Calculated properties

Calculations on a Ga atom (bonded to 4 O; 3.48 Å from the defect) at an O vacancy holding one H (charge -1; as H on metal; the missing O was bonded to 4 In; nearest metals In at 1.9 Å, In at 2.1 Å, In at 2.4 Å, In at 2.9 Å and Ga at 3.5 Å) in amorphous In-Ga-Zn-O (In:Ga:Zn = 3:2:1) with r2SCAN meta-GGA (remark: such values missed their lab check; a learned potential made the glass; it may ionize in a larger cell; metals trap two of the electrons, and in HSE06 such forms are almost never as stable as charge +1) yield a ⁷¹Ga quadrupole coupling C_Q (eQV_zz/h) of 21.8 MHz and a η (EFG) of 0.74.
With RPBE at r²SCAN's lattice, we obtain for As on Ga's site next to Be on Ga's site in zinc-blende GaAs (F-43m) (charge +1, Cs symmetry, local vibrational mode: the 3rd highest of 3) a harmonic vibrational frequency (64-site supercell, single k-point) of 441 cm-1.
With r²SCAN on HSE06 geometries, we obtain for B on Ge's site next to S on Ge's site in diamond-cubic Ge (Fd-3m) (at the measured lattice, charge 0, spin 1/2, about Cs symmetry, nucleus: Ge with 4 Ge at 2.44 to 2.45 Å, 3.94 Å from the atom with the most spin, mean of 2 alike) a Voronoi spin population of the atom of 0.027 electrons.
Calculations on La replacing Al complexed with Y replacing Al (LaAl–YAl) in sapphire (Al₂O₃) (charge +2, spin 1, about C1 symmetry, nucleus: O with 4 Al at 1.86 to 1.99 Å, 2.55 Å from the atom with the most spin) with r²SCAN on HSE06 geometries yield a ¹⁷O NQCC of 1.77 MHz and a Voronoi spin population of the atom of 0.046 electrons.
With r²SCAN+rVV10, we obtain for a top Sn atom (originally bonded to 6 F) carrying 2 NH2 (the surface has 2 F fewer) on (001) SnF₄ (1.65 nm² supercell) an atoms-in-molecules (AIM) Bader charge of Sn of 2.66 e, a total Bader charge on the ligands of -0.82 e, an outward atomic displacement of Sn of 0.20 Å, a smallest bond length linking the tin atom to the surface of 2.10 Å and a CN of Sn to the surface (remaining bonds, excluding ligands) of 2.
Calculations on F replacing O complexed with Sr replacing Zr (FO–SrZr) in m-ZrO₂ (charge 0, spin 1/2, on the O site with 3 Zr at a mean 2.09 Å, about C1 symmetry, nucleus: Zr with 7 O at 2.03 to 2.44 Å, 2.05 Å from the atom with the most spin) with HSE06 hybrid DFT (remark: this charge is never the stable one; the isotropic part is numerically unsure by about 3 MHz; the isotropic part lacks core polarization) yield a smallest-magnitude principal value of the ⁹¹Zr hyperfine tensor of 14.9 MHz, an intermediate-magnitude principal value of the ⁹¹Zr hyperfine tensor of 16.4 MHz and a largest-magnitude principal value of the ⁹¹Zr hyperfine tensor of 18.1 MHz.
With HSE06 hybrid DFT, we obtain for H_i in a-In-Ga-Sn-O (In:Ga:Sn = 4:1:1) (electron chemical potential at the CBM, ½H₂ as the reservoir) (remark: a learned potential made the glass; not checked against measurements) a standard deviation over samples of the formation energy at the most stable site, charge +1 of 0.08 eV and a SD over samples of E_f at the most stable site (q = -1, hydride only at q = -1) of 0.19 eV.
Calculations on In on Hf's site near the interface of amorphous HfO2 on amorphous In2O3 (5.4 Å into the amorphous HfO2 from interface 1, at a site bonded to 7 O, Fermi level at the VBM of amorphous In2O3, against tetragonal In and hcp Hf) with HSE06 hybrid DFT (remark: one site in one model; includes a wider rearrangement of the stack; a hybrid's energy for a metal is a doubtful reference; not checked against measurements) yield a ΔEf, charge state +1 of 6.58 eV.
Calculations on an ordered monolayer of the alcohol C12H26O (R-OH → RO* + H*, R = dodecyl, H* on a surface anion) on bare tetragonal SrTiO3(001), SrO-ended (areal density 4.95 nm⁻², 3-molecule supercell) with optB88-vdW on rev-vdW-DF2 geometries (remark: not checked against measurements) yield a monolayer formation energy per molecule from the uncoated substrate and the vapor (negative values favorable) of -2.65 eV.
Calculations on an isolated Ni adatom on Mo(211) with transition-state theory on PBEsol with r²SCAN+rVV10's prefactor (remark: the same calculation in r2SCAN+rVV10 missed its lab check on barriers; the prefactor is assumed, and may be tenfold off) yield an adatom-surface atom exchange rate per path at 25 °C of 2.3e-14 s⁻¹, an adatom-surface atom exchange rate per path at 100 °C of 4.2e-09 s⁻¹, an adatom-surface atom exchange rate per path at 250 °C of 0.0041 s⁻¹ and an adatom-surface atom exchange rate per path at 400 °C of 8.7 s⁻¹.
With DFT (PBEsol), we obtain for Ti migration by the interstitial mechanism in cubic Y2O3 (Ia-3) (path: the lowest for long-range travel, charge +2) (remark: not checked against measurements) a migration energy ΔEm of 2.07 eV and a ΔVm (> 0 if the migration barrier rises under compression) of 4.0 Å^3.
Calculations on the reaction CO* → C* + O* on Si-terminated tetragonal WSi2(112) precovered with 14.5 Si per nm² (supercell area of 1.24 nm²) with harmonic transition-state theory on r²SCAN+rVV10//rev-vdW-DF2 (remark: the same calculation in rev-vdW-DF2 missed its lab check on clean surfaces' barriers; the surface itself rearranges; the layer rearranges into a lower form than its reference; an adsorbed state may be short-lived; the search may have missed a lower arrangement of the layer) yield a log10 of the reverse rate constant in s⁻¹ at 300 °C, per site at unit coverages of -11.5.